Task: estimate the HSE06+SOC result for CdS0.375Se0.625/ZnTe on GaSb(001).
Answer: electron barrier from the first layer into the second 1.303 eV, hole barrier from the first layer into the second -0.885 eV, calculated first layer's gap 1.541 eV and calculated second layer's gap 1.959 eV